First-principles data

crystal  symmetry  functional  mean atomic volume [Å^3/atom]
Ag9Li  Pmmm  HSE06  18